Computed values

r²SCAN gives diffusion of Zn through the fcc Rh lattice (remark: this method missed its lab check) a sum of migration energy and any defect formation energy of 3.48 eV.

GGA-PBEsol predicts that bulk diffusion of Hf in Ru (remark: the same calculation in r2SCAN missed its lab check) has a sum of migration energy and any defect formation energy of 5.12 eV.